Computed values

compound  symmetry  system  theory  shortest distance from Ge to the nearest Ge [Å]  shortest distance from Ge to the nearest W [Å]  shortest distance from Ge to the nearest Si [Å]  shortest distance from W to the nearest W [Å]  shortest distance from W to the nearest Si [Å]  shortest distance from Si to the nearest Si [Å]
Si₂W  I4/mmm, #139  Ge randomly substituted for Si, 9% of Si sites, equivalent to 5.8 per 100 total lattice sites  GGA-PBEsol  2.64  2.59  2.60  3.18  2.56  2.56